* gas-phase reaction Sn(NH2)(NMe2)3 → Sn(NH2)(NMe2)2 + NMe2: a collision-limit estimate on ωB97M-V//PBE0-D3(BJ) (remark: not checked against measurements) maximum possible log10 k∞ at 200 °C, k∞ in s⁻¹ -6.2, maximum possible log10 k∞ at 300 °C, k∞ in s⁻¹ -1.6, maximum possible log10 k∞ at 400 °C, k∞ in s⁻¹ 1.7
* Si(100)-(2×1), with one H on each dimer atom, band of the Si-H stretch of SiH bonded to three Si (one mode per cell) at the reacting site after the step Si-H* + HfCp(NMe2)3 → Si-Hf(C5H5)(NMe2)2* + HNMe2, 1.2 nm² cell: rev-vdW-DF2 (remark: not checked against measurements; the product may have lower forms) per-cell infrared absorption intensity for light polarized normal to the surface 14 km/mol
* gas-phase reaction [Zn(OSiMe3)2]2 → 2 Zn(OSiMe3)2: r2SCAN-D4//PBE0-D3(BJ) (remark: not checked against measurements) dissociation enthalpy (T = 298 K) 161.9 kJ mol⁻¹
* the reaction HCO* → CO* + H* on Ni-terminated δ-Ni2Si(100) (axes b < a < c): harmonic transition-state theory on r2SCAN+rVV10//rev-vdW-DF2 (remark: the same calculation in rev-vdW-DF2 missed its lab check on barriers) base-10 logarithm of the forward reaction rate constant in s⁻¹ at 200 °C 3.3, base-10 logarithm of the forward reaction rate constant in s⁻¹ at 300 °C 5.1, base-10 logarithm of the forward reaction rate constant in s⁻¹ at 400 °C 6.4, log₁₀(k_−1/s⁻¹), reverse step, per site with θ = 1 for each reacting adsorbate, T = 300 °C -3.8